When Al(N(CH3)2)(iPr-amd) adsorbed on Al/Cu-terminated η2-CuAl(001) (axes b < c < a) (iPr-amd: N,N'-diisopropylacetamidinate) is calculated with rev-vdW-DF2, the minimum adsorbate–surface Al–Cu distance is 2.35 Å, the shortest adsorbate-surface Al-Al bond length is 2.86 Å, the minimum adsorbate–surface N–Al distance is 2.02 Å, the aluminum–carbon bond length in the adsorbate is 2.36 Å, the largest C-C bond length inside the adsorbate is 1.53 Å and the longest aluminum-nitrogen bond length in the adsorbate is 1.98 Å.